Calculated properties

compound, symmetry, theory, V/N [Å^3/atom]
monoclinic C16H8F4N2S2, P2_1/c, r2SCAN+rVV10, 11.1